DFT results

Calculations on L21 SmAg2In with r2SCAN meta-GGA yield an orientation-averaged linear CTE (1000 K) of 18.0 ppm/K.

Calculations on chalcopyrite copper gallium sulfide with r2SCAN meta-GGA yield an orientation-averaged linear CTE (1000 K) of 10.6 ppm/K and an orientation-averaged linear CTE (1300 K) of 10.7 ppm/K.

With r2SCAN meta-GGA, we obtain for Ti5CuSb2 (space group I4/mcm) an orientation-averaged linear CTE (100 K) of 7.4 ppm/K, an orientation-averaged linear CTE (200 K) of 10.7 ppm/K, an orientation-averaged linear CTE (300 K) of 11.6 ppm/K, an orientation-averaged linear CTE (400 K) of 12.0 ppm/K, an orientation-averaged linear CTE (500 K) of 12.2 ppm/K and an orientation-averaged linear CTE (700 K) of 12.4 ppm/K.

With r2SCAN meta-GGA, we obtain for ZrO2 (space group Pca21) an orientation-averaged linear CTE (1300 K) of 9.4 ppm/K.

With r2SCAN meta-GGA, we obtain for ordered Ge0.25Si0.75 (space group P-4m2) an orientation-averaged linear CTE (100 K) of 0.3 ppm/K, an orientation-averaged linear CTE (200 K) of 2.5 ppm/K, an orientation-averaged linear CTE (300 K) of 3.7 ppm/K, an orientation-averaged linear CTE (400 K) of 4.2 ppm/K, an orientation-averaged linear CTE (500 K) of 4.5 ppm/K and an orientation-averaged linear CTE (700 K) of 4.8 ppm/K.

Calculations on α-quartz-type GaAsO4 (space group P3121) with r2SCAN meta-GGA yield an orientation-averaged linear CTE (1000 K) of 11.1 ppm/K.

With r2SCAN meta-GGA, we obtain for ordered TiGe0.25Si1.75 (space group I212121) an orientation-averaged linear CTE (1000 K) of 11.3 ppm/K and an orientation-averaged linear CTE (1300 K) of 11.4 ppm/K.

With r2SCAN meta-GGA, we obtain for TaW (space group Fd-3m) an orientation-averaged linear CTE (1000 K) of 6.0 ppm/K and an orientation-averaged linear CTE (1300 K) of 6.1 ppm/K.

Calculations on beta-Si3N4 (space group P63/m) with r2SCAN meta-GGA yield an orientation-averaged linear CTE (1300 K) of 3.5 ppm/K.

With r2SCAN meta-GGA, we obtain for ordered TiGe0.5Si0.5 (space group P21/m) an orientation-averaged linear CTE (1000 K) of 10.5 ppm/K and an orientation-averaged linear CTE (1300 K) of 10.7 ppm/K.

Calculations on Ga2(SeO4)3 (space group R-3) with r2SCAN meta-GGA yield an orientation-averaged linear CTE (1000 K) of 9.6 ppm/K and an orientation-averaged linear CTE (1300 K) of 9.8 ppm/K.

With r2SCAN meta-GGA, we obtain for Ni2In3 (space group P-3m1) an orientation-averaged linear CTE (100 K) of 10.6 ppm/K, an orientation-averaged linear CTE (200 K) of 13.6 ppm/K, an orientation-averaged linear CTE (300 K) of 14.4 ppm/K, an orientation-averaged linear CTE (400 K) of 14.6 ppm/K, an orientation-averaged linear CTE (500 K) of 14.8 ppm/K and an orientation-averaged linear CTE (700 K) of 14.9 ppm/K.

Calculations on BaMgGe (space group P4/nmm) with r2SCAN meta-GGA yield an orientation-averaged linear CTE (1000 K) of 16.9 ppm/K.

Calculations on ordered Mg0.25Zn0.75O (space group Pmn21) with r2SCAN meta-GGA yield an orientation-averaged linear CTE (200 K) of 2.5 ppm/K, an orientation-averaged linear CTE (300 K) of 4.4 ppm/K, an orientation-averaged linear CTE (400 K) of 5.3 ppm/K, an orientation-averaged linear CTE (500 K) of 5.8 ppm/K, an orientation-averaged linear CTE (700 K) of 6.3 ppm/K and an orientation-averaged linear CTE (1000 K) of 6.6 ppm/K.

With r2SCAN meta-GGA, we obtain for MoNi3 (space group Pmmn) an orientation-averaged linear CTE (1000 K) of 9.7 ppm/K and an orientation-averaged linear CTE (1300 K) of 9.8 ppm/K.

With r2SCAN+rVV10, we obtain for chalcopyrite cadmium tin arsenide (space group I-42d) an orientation-averaged linear CTE (1000 K) of 5.7 ppm/K and an orientation-averaged linear CTE (1300 K) of 5.8 ppm/K.